Simulation summary

compound & space group & functional & shear modulus [GPa] & modulus of elasticity [GPa] \\
\hline
Mn11Ta4O21 & P-3c1 & r2SCAN+U & 51 & 139 \\
cubic La3AsTe3 & I4_132 & r2SCAN+rVV10 & 22 & 55 \\